With SCAN+rVV10, we obtain for CdHgTe2 (Pmn21) a volume of 36.0 Å³ per atom.